Simulation summary

* a shorted capacitor of wurtzite AlN (0001) between Ru(0001) electrodes, 6 cation planes thick, hcp Ru strained to fit the film, abrupt single-domain model: r2SCAN+rVV10 (remark: not checked against measurements; the film is so thin that its interfaces distort its middle; sensitive to the k-mesh) D at the film center 136.1 μC/cm²
* isolated system of one neutral nickel atom and one neutral yttrium atom, state: lowest found, energy reference: free atoms: scalar-relativistic LDA (remark: not checked against measurements) pair potential V(r) at r = 1.2 Å 34.18 eV, pair potential V(r) at r = 1.3 Å 18.69 eV, pair potential V(r) at r = 1.4 Å 9.137 eV, pair potential V(r) at r = 1.5 Å 3.251 eV, pair potential V(r) at r = 1.6 Å -0.294 eV, pair potential V(r) at r = 1.8 Å -3.628 eV
* Ta2 adsorbed on single-layer 1T-HfS2, putative global minimum, unreacted with the surface: PBEsol (remark: the same calculation in r2SCAN+rVV10 missed its lab check; rests on an intact structure that is metastable against reacting with the surface) cluster binding energy per atom vs. separated adatoms on the surface (positive = bound) -0.53 eV, reaction energy for cluster(N) → cluster(N−1) + isolated adatom, all adsorbed -1.07 eV, E_form per atom (vs. bulk metal) 3.12 eV, per-atom atomization energy of the supported cluster, to free atoms and the bare surface 5.81 eV
* cubic titanium(IV) carbide (TiC) (Fm-3m), vacancy-mediated Si diffusion, on the Ti sublattice, in a pair with one Ti vacancy: optB86b-vdW on r2SCAN geometries (remark: the same calculation in r2SCAN missed its lab check; an upper bound; a lower path may be missing) Q at fixed vacancy concentration 3.83 eV
* bare Si0.75Ge0.25(001)-2×1 surface, epitaxially strained to silicon (−1.0%), reaction SiH4(g) → SiH3* + H* (dissociative adsorption; SiH3 goes to the Ge atom and H to the Si atom) at the two atoms of one dimer (bare Si and bare Ge), periodic surface cell, 2.36 nm²: r2SCAN+rVV10 (remark: one random arrangement of the alloy) ΔZPE‡ (transition state minus adsorbed state) -0.02 eV, ΔZPE of the transition state relative to the separated reactants 0.02 eV, ZPE(adsorbed state before reaction) − ZPE(separated reactants) 0.04 eV, zero-point correction to ΔE_rxn, from the separated reactants to the product 0.05 eV
* zinc-blende aluminum monophosphide (F-43m), Cr on the Al site: HSE06 (remark: this method missed its lab check on levels) photoluminescence linewidth at room temperature for recombination of a valence-band hole with the defect in charge state -1 0.28 eV
* Ir_2 adsorbed on F-covered α-cristobalite SiO2(101) (4.9 F/nm²), putative global minimum, unreacted with the surface: PBEsol (remark: the same calculation in r2SCAN+rVV10 missed its lab check; rests on an intact structure that is metastable against reacting with the surface) E_form per atom (vs. bulk metal) 5.34 eV, per-atom atomization energy of the supported cluster, to free atoms and the bare surface 3.03 eV
* parallel bilayer of PtS2 on GaS in AbbA AbC stacking, site letters run upward, cations lowercase and anions uppercase, layers constrained to equal in-plane lattice constants: optB86b-vdW (remark: not checked against measurements) electrostatic potential offset between vacuum plateaus (top minus bottom) -65.1 mV
* gas-phase dissociative electron attachment e⁻ + CF3CF=CHF → CHF=CF⁻ + CF3, parent molecule: (Z)-1,2,3,3,3-pentafluoropropene: r2SCAN-D4//ωB97X-D3(BJ) (remark: not checked against measurements) thermodynamic energy threshold E_thr at 0 K 2.56 eV
* monoclinic (P21/c) ZrO2 with Al on 6.25% of the cation sites, Si on 3.12% of the cation sites and compensating vacancies on 1.56% of the O sites, stress-free, one quasi-random Zr29Al2SiO63 cell: r²SCAN (remark: not checked against measurements) pseudocubic lattice parameter, shortest axis 5.135 Å, intermediate pseudo-cubic cell parameter 5.143 Å, pseudocubic long-axis length 5.368 Å
* cubic wolfram (W) (Im-3m), freestanding (111) thin film (t = 3.02 nm), 33 atomic layers thick, [10-1] transport at 300 K, states projected onto atom-centered spheres: r²SCAN relative surface-state contribution to the ballistic conductance (states with over 75% weight within 5 Å of the surface) 12 %
* amorphous 1:4:1 indium-gallium-zinc oxide, O atom (bonded to 2 Ga and 1 Zn; 3.96 Å from the defect) at an O vacancy (charge +2; the missing O was bonded to 1 In and 2 Ga; nearest metals In at 2.2 Å, Ga at 2.7 Å, Ga at 2.8 Å, In at 3.3 Å and Ga at 3.5 Å): LAK on r2SCAN geometries (remark: such values missed their lab check; a learned potential made the glass; the sign means little, as η is near 1) ¹⁷O QCC (C_Q) -3.96 MHz
* amorphous 4:1:1 indium-gallium-zinc oxide, In atom (bonded to 6 O; to 5 O without the defect; 2.76 Å from the defect) at interstitial H (charge +1; as a hydroxyl; nearest metals Zn at 2.2 Å, Zn at 2.3 Å, In at 2.7 Å, In at 2.7 Å and In at 2.8 Å): r²SCAN (remark: not checked against measurements; a learned potential made the glass; includes a lasting rearrangement of the glass; without the cell's charged background, about 0.2 eV higher per unit of positive charge; with the core hole its sign may differ) initial-state In 1s core-level binding energy shift relative to the In average in the defect-free film 0.29 eV, change in the atom's initial-state In 1s binding energy on introducing the defect 0.09 eV
* electron-induced dipolar dissociation of gaseous ZrF(NH2) into ZrF⁺ and NH2⁻: ωB97M-V//ωB97X-D3(BJ) (remark: not checked against measurements; a ground state's spin is unsure) thermodynamic energy threshold E_thr at 0 K 10.29 eV
* gas-phase dissociative ionization e⁻ + InMe(nBu) → In(nBu)⁺ + CH3 + 2 e⁻: CCSD(T)//ωB97X-D3(BJ) (remark: not checked against measurements) thermodynamic energy threshold E_thr at 0 K 8.00 eV
* CH3C(O)CHC(CH2)O on the Al-terminated (001) surface of θ-phase CuAl2: r2SCAN+rVV10//rev-vdW-DF2 (remark: the same calculation in rev-vdW-DF2 missed its lab check) formation energy referenced to gas-phase CH4, H2O and H2 3.18 eV
* glassy InGaZnO4, nearest metal to an H on metal at an O vacancy holding one H (charge -1; with two electrons trapped on metals): HSE06 on r2SCAN geometries (remark: such values missed their lab check, which had only other elements; a learned potential made the glass; most sites may ionize in a larger cell; some sites include a lasting rearrangement of the glass; most sites are probably less stable than at charge +1) mean magnitude of the ¹¹⁵In quadrupolar coupling constant C_Q over 13 sites where that atom is In 300 MHz, smallest ¹¹⁵In NMR quadrupolar coupling magnitude C_Q among 13 sites where the atom in question is indium 97 MHz, largest absolute ¹¹⁵In quadrupole coupling constant C_Q among 13 sites where the atom is In 434 MHz, SD (1σ) of abs(C_Q) for ¹¹⁵In over 13 In sites 93 MHz, size of the quadrupole coupling C_Q of ¹¹⁵In (mean over the 5 sites where it's bonded to 4 O and 1 H) 292 MHz, size of the quadrupole coupling C_Q of ¹¹⁵In (mean over the 6 sites where it's bonded to 5 O and 1 H) 263 MHz
* isolated system of one neutral sodium atom and one neutral mercury atom, lowest-energy spin-unrestricted solution found: scalar-relativistic r2SCAN ⟨S²⟩ at 0.25 Å 3.75, ⟨S²⟩ at 0.3 Å 3.75, ⟨S²⟩ at 0.35 Å 3.76, ⟨S²⟩ at 0.4 Å 3.76, ⟨S²⟩ at 0.45 Å 3.76, ⟨S²⟩ at 0.5 Å 3.76
* tetragonal tungsten silicide (WSi2) (I4/mmm), free-standing wire, 1.26 nm across and running along [110],, 42 atoms per unit cell, composition W14Si28: r²SCAN (remark: magnetic here, unlike the bulk, perhaps spuriously) mean relative bond-length change Δd/d_0 on relaxing the ideal bulk-truncated structure -0.7 %, max. NW cross-sectional width (nucleus to nucleus) 12.3 Å
* Sc-substituted polar orthorhombic HfO2 with Sc on 12.5% of cation sites and 3.12% of the O sites vacant to compensate it, single-domain (001) epitaxial film at -2% in-plane biaxial strain, single Hf28Sc4O62 SQS, 1 ∥ long axis, 3 ∥ polarization defined relative to the fluorite phase: PBEsol (remark: not checked against measurements) clamped-film piezoelectric coefficient d33,f along the film normal -1.23 pm/V
* HCOOH(a) → COOH(a) + H(a) on the Mo(110) surface with a preadsorbed oxygen density of 10.7 atoms/nm², cell cross-section 1.12 nm^2: rev-vdW-DF2 (remark: this method missed its lab check on clean surfaces' barriers; the layer rearranges into a lower form than its reference; the layer has a lower arrangement that the search missed; the barrier may be far too high, as the path may not begin at the reactant's lowest pose; counts from the reactant's rearranged layer; the top may be too high, as its layer is in a higher form than the reactant's) forward barrier E_a,fwd, referenced to the adsorbed reactant 0.71 eV, reverse reaction barrier with respect to separately adsorbed products 1.38 eV
* a shorted capacitor of wurtzite Al0.67Sc0.33N (0001) between Pt(111) electrodes, 8 cation planes thick, ordered alloy with zigzag chains of the rarer cation, at +2% biaxial strain, fcc Pt strained to fit the film, abrupt single-domain model, at the interface that the polarization points toward: r2SCAN+rVV10 (remark: not checked against measurements) 2D density of N(film)···Pt(electrode) close contacts 3.5 per nm², shortest N(film)–Pt(electrode) distance 2.47 Å, average contact length d_avg from nitrogen in the film to platinum in the electrode 2.47 Å, 2D density of Al(film)···Pt(electrode) close contacts 13.9 per nm², shortest Al(film)–Pt(electrode) distance 2.51 Å, average contact length d_avg from aluminum in the film to platinum in the electrode 2.70 Å
* tetragonal (P42/nmc) HfO2 doped with La on 6.25% of the cation sites, with compensating vacancies on 1.56% and uncompensated vacancies on 3.12% of the O sites, relaxed lattice parameters and positions (zero stress), one Hf30La2O61 SQS, no configurational averaging: HSE06 (remark: not checked against measurements; the tetragonal cell is distorted, and is tetragonal only on average) one third of the trace of the optical dielectric tensor 4.71
* reactant complex of the gas-phase abstraction Ir(acac)(CO)2 + CH3 → Ir(CH3C(O)CHC(CH2)O)(CO)2 + CH4, doublet; acac: acetylacetonate: PW6B95-D3(BJ)//ωB97X-D3(BJ) (remark: not checked against measurements) 298 K enthalpy referenced to the isolated reactants -4.7 kJ mol⁻¹